First-principles data

Compound & Case & Method & Remark & Initial-state Ga 1s binding-energy shift (relative to its element's mean in the defect-free film) [eV] & Initial-state Ga 1s binding-energy shift (relative to the same atom without the defect) [eV] \\
\hline
amorphous oxide of Ga and Zn in the atomic ratio 5:1 & Ga atom (bonded to 5 O; 3.41 Å from the defect) at an O vacancy (charge 0; the missing O was bonded to 3 Ga; nearest metals Ga at 1.5 Å, Ga at 1.6 Å, Ga at 2.3 Å, Ga at 3.4 Å and Ga at 3.4 Å) & DFT (r2SCAN) & not checked against measurements; a learned potential made the glass; with the core hole its sign may differ & 0.01 & -0.09 \\
a-In–Ga–Zn–O with cation ratio In:Ga:Zn = 1:4:1 & Ga atom (bonded to 5 O; 2.46 Å from the defect) at an O vacancy (charge +2; the missing O was bonded to 1 In, 2 Ga and 1 Zn; nearest metals In at 2.4 Å, Ga at 2.5 Å, Zn at 2.7 Å, Ga at 2.8 Å and Zn at 3.2 Å) & DFT (r2SCAN) & not checked against measurements; a learned potential made the glass; includes a lasting rearrangement of the glass; without the cell's charged background, about 0.2 eV higher per unit of positive charge; with the core hole its sign may differ & 0.01 & -0.17 \\